First-principles data

| crystal | case | method | lowest harmonic wavenumber [cm-1] |
|---|---|---|---|
| gaseous Ti(C4H10Se)2Cl4 (C4H10Se has SMILES CC[Se]CC) | from the crystal with space group P21/c, 4 formula units per primitive cell | rev-vdW-DF2 | 12 |